Simulation summary

When Ir migration by the interstitial mechanism in ZrC (space group Fm-3m) is calculated with r2SCAN meta-GGA, the iridium Bader net charge in the minimum-energy state is -1.33 e, the Ir magnetic moment in the lowest-energy configuration is 0 Bohr magnetons, the relaxation volume in the lowest-energy state is 23.2 Å^3, the shortest Ir-C distance in the lowest-energy state is 2.08 Å and the shortest Ir-Zr distance in the lowest-energy state is 2.54 Å.
We ran rev-vdW-DF2 on the band of the symmetric C-H stretch of CH3 bonded to Si (3 modes per cell) at the reacting site before the step O-SiMe3* + GaMe3 → O-GaMe2* + SiMe4 (earlier: SiMe3(NMe2) binds at O-H and loses NMe2 as HNMe2) on α-cristobalite SiO₂(101) slab bearing 4.9 single silanols (≡Si-OH) per square nanometer of surface (in-plane cell area of 1.6 nm²) and found that its mean bond distance of the stretching bonds is 1.103 Å.
When a Cl atom (bonded to Al of the surface) of the adsorbed product of the step WCl5 → WCl4* + Cl* on bare Al(111) (coverage 0.91 per nm²) is calculated with r2SCAN ΔSCF on r2SCAN+rVV10 geometries (remark: not checked against measurements; the product may have lower forms), the ΔBE(Cl 2p3/2) vs. Cl bonded to H in HCl(g) (adsorbate-free surface work function Φ added) is -5.33 eV, the Cl 2p3/2 BE shift, initial-state part (adsorbate-free surface WF added, reference: Cl bonded to H in gas-phase HCl) is -1.57 eV and the Cl 2p3/2 BE shift due to final-state effects, referenced to Cl bound to H in HCl vapor (WF of the adsorbate-free surface added to the BE) is -3.76 eV.
We ran optB88-vdW on hafnium disulphide (HfS₂) (space group P3̄m1) (1T polytype, uniaxial tension along [101̄0], all other stress components relaxed) (remark: not checked against measurements; in r2SCAN+rVV10 an instability sets in before the peak) and found that its engineering tensile strain at peak stress is 22.5 %.
We ran rev-vdW-DF2//r2SCAN+rVV10 on ClF3 adsorbed on aminated monoclinic HfO2(001), with 3.8 bridging NH2 and 3.8 bridging OH per nm² (coverage 0.95 per nm², intact) (remark: not checked against measurements; the surface is metastable, as it has a lower form; at best metastable, as a reacted form is lower in r2SCAN+rVV10) and found that its adsorption energy, negative when adsorption is favourable is -0.79 eV.
We ran DD-PBE0 on HSE06 geometries on a substitutional Ti impurity at the Al site paired with a substitutional Be impurity at the Al site in aluminum nitride (AlN) (charge +1, spin 1/2, about Cs symmetry, nucleus: Al with 4 N at 1.87 to 1.90 Å, 1.89 Å from the atom with the most spin, mean of 2 alike) (remark: the isotropic part lacks core polarization) and found that its a_iso(²⁷Al) is -27.2 MHz and its axial part b of the aluminum-27 hyperfine interaction (A∥ = A_iso + 2b) is 1.06 MHz.
When Cd on Ga's site next to interstitial F in wurtzite GaN (space group P63mc) (in its lowest form at each charge) is calculated with r2SCAN meta-GGA (remark: the spin is unsure; not checked against measurements), the acceptor ionization energy (-1/0) is 0.10 eV, the pressure coefficient of the (0/-1) charge transition level with respect to the valence band edge is -21 meV/GPa and the pressure coefficient of the (0/-1) transition level relative to the conduction band, as depth below the CBM is 56 meV/GPa.
When an O atom (bonded to 3 Ga; 2.86 Å from the defect) at an O vacancy holding two H (charge 0; as two H on metals; the missing O was bonded to 3 Ga; nearest metals Ga at 1.8 Å, Ga at 1.9 Å, Ga at 2.0 Å, Ga at 2.8 Å and Ga at 3.2 Å) in amorphous Ga₂O₃ is calculated with HSE06 on r2SCAN geometries (remark: such values missed their lab check; a learned potential made the glass), the C_Q(¹⁷O) is 6.87 MHz.